Simulation summary

Calculations on a surface O atom (bonded to Zn and Ga, and to Ta of the adsorbate; 0.2 Å below the adsorbate-free surface's top heavy atom) beside reacted Ta(NMe2)5 (turned into C10H31N5Ta (with H from the slab, on Ga and O)) on amorphous InGaZnO4 with 6.9 OH per nm² (coverage 0.86 per nm²) with r2SCAN+rVV10 (remark: one small patch, and a learned potential made the glass; the surface is metastable, as it has a lower form; other products may be lower) yield a bond length O-Zn of 1.95 Å, a bond length O-Ga of 2.18 Å and a bond length O-Ta (to the adsorbate) of 1.98 Å.
Calculations on Ti on Zr's site in monoclinic ZrO2 (P21/c) (charge +1, spin 1/2, about C1 symmetry, nucleus: O with 1 Ti at 1.86 Å and 2 Zr at 2.19 to 2.24 Å, 2.61 Å from the atom with the most spin) with PBEsol on HSE06 geometries (remark: a lower, rearranged state exists) yield an isotropic ¹⁷O hyperfine coupling a of -8.01 MHz, an axial ¹⁷O hyperfine coupling b (A∥ = a + 2b) of -16.7 MHz, a quadrupole coupling eQVzz/h of ¹⁷O of -1.71 MHz and a net spin on the atom (in its Voronoi cell) of 0.110 electrons.